Calculated properties

MgCu2GeTe4 (I-42m) (+4.5% biaxial strain in the (001) plane, other dimensions held) was studied in TASK, where its theoretical band gap equals 0.5 eV.
Within r²SCAN, VRuSi (vanadium ruthenium silicide) (P6_3/mmc, #194) is found to have an energy of formation of -0.5 eV/atom.
Within PET-OMat-S (machine-learned potential), La4O (lanthanum oxide) (Pm-3m, #221) (-2.4% biaxial strain in the (110) plane) is found to have an energy relative to the unstrained cell of 9.012 meV/atom and a mean in-plane stress, positive in tension of -2.191 GPa.
Within HSE12, ZrSe (zirconium selenide) (Cmcm, #63) is found to have a theoretical band gap of 0.0 eV.
BiInSe3 (bismuth indium selenide) (R3m, #160) was studied in r2SCAN+D3(BJ), where its lattice constant a equals 4.046 Å, its lattice constant c equals 28.75 Å, its density equals 6.853 g/cm³ and its mean distance to the nearest neighbour equals 2.784 Å.
Pd7Tl intermetallic (I4/mmm, #139) was studied in r²SCAN, where its lowest optical phonon at the zone centre (negative if imaginary) equals 79.82 cm⁻¹.
Fe2Al (P-3m1) was studied in GAM, where its net moment equals 1.7 μB/atom.
Within LDA, BaCrF6 (barium chromium fluoride) (R-3m, #166) is found to have a net moment of 0.2 μB/atom.